hexagonal boron nitride (space group P6<sub>3</sub>/mmc, No. 194), hexagonal layered structure stretched along [2-1-10], all other stress components relaxed | r2SCAN+rVV10 (remark: past the first instability in r2SCAN+rVV10) | elastic strain energy per atom under a tensile strain of 25% 946.0 meV per atom | elastic strain energy per atom under a tensile strain of 27.5% 1087.6 meV per atom | elastic strain energy per atom under a tensile strain of 30% 1229.3 meV per atom | elastic strain energy per atom under a tensile strain of 32.5% 1370.0 meV per atom | elastic strain energy per atom under a tensile strain of 35% 1508.8 meV per atom | elastic strain energy per atom under a tensile strain of 37.5% 1644.3 meV per atom